We ran r²SCAN on Zr5BN4 [I4/m] and found that its formation energy is -1.72 eV per atom.